Simulation summary

Crystal & Symmetry & System & Theory & Remark & Result \\
\hline
m-hafnium(IV) oxide & - & Li in an interstitial position neighboring Si on the Hf site, charge 0, spin 1/2, about C1 symmetry, nucleus: Hf with 7 O at 2.04 to 2.24 Å, 3.37 Å from the atom with the most spin & r2SCAN on HSE06 geometries & this charge is never the stable one & net spin on the atom (in its Voronoi cell) 0.008 electrons \\
4H-SiC & P63mc & O on C's site next to Si on C's site, 4H polytype, charge +1, spin 1/2, on the hexagonal site of C and the quasi-cubic site of C, about Cs symmetry, nucleus: Si with 4 C at 1.85 to 1.88 Å, 2.93 Å from the atom with the most spin, mean of 2 alike & hybrid DFT (HSE06) & this charge is never the stable one & net spin on the atom (in its Voronoi cell) 0.022 electrons; net s spin on the atom (in its PAW sphere) 0.004 electrons; net p spin on the atom (in its PAW sphere) 0.004 electrons; net d spin on the atom (in its PAW sphere) 0.005 electrons \\